Calculated properties

binary-encounter-Bethe (BEB) theory on G0W0 levels//ωB97X-D3(BJ) gives gaseous Zn(NCO)2 (name: bis(isocyanato)zinc) (remark: not checked against measurements) an electron energy at the ionization cross section maximum of 98 eV.

binary-encounter-Bethe (BEB) theory on G0W0 levels//ωB97X-D3(BJ) predicts that gaseous SiHClI2 (name: chlorodiiodosilane) (remark: not checked against measurements) has an electron energy at the ionization cross section maximum of 58 eV.

binary-encounter-Bethe (BEB) theory on G0W0 levels//ωB97X-D3(BJ) predicts that gaseous AlMe2(acac) (name: (acetylacetonato)dimethylaluminium) (remark: not checked against measurements) has an electron energy at the ionization cross section maximum of 74 eV.

binary-encounter-Bethe (BEB) theory on G0W0 levels//ωB97X-D3(BJ) gives gaseous GaH2I (name: dihydridoiodogallium) (remark: not checked against measurements) an electron energy at the ionization cross section maximum of 58 eV.

binary-encounter-Bethe (BEB) theory on G0W0 levels//ωB97X-D3(BJ) gives gaseous GeBr3I (name: tribromoiodogermane) (remark: not checked against measurements) an electron energy at the ionization cross section maximum of 58 eV.

binary-encounter-Bethe (BEB) theory on G0W0 levels//ωB97X-D3(BJ) predicts that gaseous Si(tBu)F2 (name: (tert-butyl)difluorosilicon) (remark: not checked against measurements) has an electron energy at the ionization cross section maximum of 81 eV.

binary-encounter-Bethe (BEB) theory on G0W0 levels//ωB97X-D3(BJ) predicts that gaseous Si(nPr)Cl (name: chloro(propyl)silicon) (remark: not checked against measurements) has an electron energy at the ionization cross section maximum of 66 eV.

binary-encounter-Bethe (BEB) theory on G0W0 levels//ωB97X-D3(BJ) predicts that gaseous In(SH)3 (name: tris(sulfanyl)indium) (remark: not checked against measurements) has an electron energy at the ionization cross section maximum of 64 eV.